| Formula | Space group | Theory | Bulk modulus [GPa] |
|---|---|---|---|
| Zn3Al2Se6 | R3 | SevenNet-0 (machine-learned potential) | 38 |